First-principles data

cubic GaP (110) with a perovskite YCrO3 (001) overlayer | r2SCAN+rVV10 | interface separation energy 1.58 J m⁻² | shortest interatomic distance across the interface 1.97 angstrom | interfacial dipole energy -1.14 eV
BL ZrTeS | r2SCAN+rVV10 (remark: this method failed a lab check: work of separation) | separation work 0.281 J m⁻²
orthorhombic ScAlN2 (110) [wurtzite (10-10)] with a cubic SiGe (110) overlayer | r2SCAN+rVV10 | interface separation energy 1.77 J m⁻² | shortest interatomic distance across the interface 1.77 angstrom | interfacial dipole energy 2.19 eV
rock-salt KH (100) with a tetragonal BaO2 (001) overlayer | r2SCAN+rVV10 | interface separation energy 0.67 J m⁻² | shortest interatomic distance across the interface 2.47 angstrom | interfacial dipole energy 1.06 eV
monoclinic La2Si2O7 (001) with a CsCl-type TmTl (111) overlayer | r2SCAN+rVV10 (remark: this method failed a lab check: work of separation) | interface separation energy 2.04 J m⁻²
orthorhombic MoO3 (100) with a cubic ScPd3 (110) overlayer | r2SCAN+rVV10 (remark: this method failed a lab check: work of separation) | interface separation energy 2.00 J m⁻²
orthorhombic GeAsSe (001) with a CdSb-type ZnAs (100) overlayer | r2SCAN+rVV10 | interface separation energy 0.29 J m⁻² | shortest interatomic distance across the interface 3.16 angstrom | interfacial dipole energy 0.10 eV
perovskite YScO3 (100) with a tetragonal Ga2Te5 (101) overlayer | r2SCAN+rVV10 | interface separation energy 0.87 J m⁻² | shortest interatomic distance across the interface 1.86 angstrom | interfacial dipole energy 0.80 eV
R-3m PdCoO2(0001) on P-421c Pd4Se(110) | r2SCAN+rVV10 | interface separation energy 3.70 J m⁻² | shortest interatomic distance across the interface 2.62 angstrom | ΔΦ (PdCoO2 relative to Pd4Se) -0.24 eV
bilayer Ta2Se | r2SCAN+rVV10 (remark: this method failed a lab check: work of separation) | separation work 0.547 J m⁻²
orthorhombic PtGe2 (110) with a hexagonal NiAs (10-10) overlayer | r2SCAN+rVV10 | interface separation energy 1.48 J m⁻² | shortest interatomic distance across the interface 2.30 angstrom | ΔΦ (NiAs relative to PtGe2) 0.70 eV
rhombohedral PdCoO2 (01-12) with a cubic Cu3Au (100) overlayer | r2SCAN+rVV10 | interface separation energy 2.43 J m⁻² | shortest interatomic distance across the interface 1.91 angstrom | ΔΦ (Cu3Au relative to PdCoO2) -0.45 eV
β-gallia-structured Al2O3 (100)–Ru (0001) interface | r2SCAN+rVV10 (remark: this method failed a lab check: a work of adhesion's change between two substrates) | work of interfacial separation per unit area 0.73 J m⁻² | interfacial work of adhesion (bounded above by 2γ of the metal) 0.73 J m⁻² | equilibrium wetting angle θ_eq 141 °
triclinic HfZrO4 (101) [baddeleyite (-101)] with an orthorhombic InGaN2 (110) [wurtzite (10-10)] overlayer | r2SCAN+rVV10 | interface separation energy 2.23 J m⁻² | shortest interatomic distance across the interface 1.91 angstrom | interfacial dipole energy -0.30 eV
perovskite KMgH3 (110) with an α-V3S (110) overlayer | r2SCAN+rVV10 (remark: this method failed a lab check: work of separation) | interface separation energy 1.40 J m⁻²
R-3m MgAl2Se4(0001) on F-43m CdTe(110) | r2SCAN+rVV10 | interface separation energy 0.15 J m⁻² | shortest interatomic distance across the interface 3.68 angstrom | interfacial dipole energy -0.10 eV